According to DD-RSH-CAM, substitutional silicon (Si_C) in cubic diamond (carbon) has a distance from the Si atom to its nearest neighbour, C (charge 0) of 1.73 Å and a displacement of the Si atom from the lattice site (charge 0) of 0.00 Å.